HSE run on GeS₂ [P4₂/nmc, tetragonal], nickel atom occupying a germanium lattice site (NiGe) (remark: further charges may be stable) finished: transition level ε(0/1-) measured from the VBM = 0.86 eV, transition level ε(0/1-) measured down from the CBM = 1.40 eV, transition level ε(1-/2-) measured from the VBM = 1.40 eV, transition level ε(1-/2-) measured down from the CBM = 0.86 eV
r2SCAN+rVV10 run on Li₂PdBr₆ [P-31m, trigonal] finished: E_f = -0.95 eV per atom
HSE run on MnPt₃O₈(0001) [R-3m, rhombohedral], terminated by 4 O, with MnPt₃ beneath, from the bulk band edges finished: E_vac − E_CBM = 5.71 eV
r2SCAN+rVV10 on a learned potential's paths run on bismuthinite (Bi₂S₃), bismuth vacancy diffusion, ion charge: 3, path: the easiest that leads in all three directions finished: 3D migration barrier = 1.73 eV
r2SCAN with HSE06 band edges run on pyrochlore Tm₂Ti₂O₇, magnesium atom occupying a thulium lattice site (MgTm), optimal growth conditions for forming the defect finished: defect formation energy ΔHD,q (q = +2, EF = EV) = 0.88 eV, defect formation energy ΔHD,q (q = -1, EF = EV) = 2.54 eV
r2SCAN with HSE06 band edges run on Ca₄SiN₄ [P2₁/c, monoclinic], interstitial hydrogen (Hᵢ), optimal growth conditions for forming the defect (remark: further charges may be stable) finished: defect formation energy ΔHD,q (q = +1, EF = EV) = -0.89 eV, defect formation energy ΔHD,q (q = -1, EF = EV) = 2.12 eV
r²SCAN run on Sr₂Ir₄InSb₃(101) [P-4m2, tetragonal], terminated by a half-occupied layer of Sr, with IrIn beneath finished: vacuum work function = 3.10 eV
r²SCAN run on rock-salt TiC, dilute Au impurity (remark: it replaces C; with a chemical potential of -0.93 eV for the replaced atom) finished: heat of solution with respect to the pure elemental solute = 3.77 eV